Simulation summary

## Y3Cu2Al9 [Immm]
r2SCAN results
C44: 62.6 GPa
C55: 79.3 GPa
C66: 68.4 GPa